Simulation summary

r²SCAN predicts that tetragonal Pd12MoMg3 in P4/mmm, no. 123 has a ΔE_f of -0.37 eV per atom.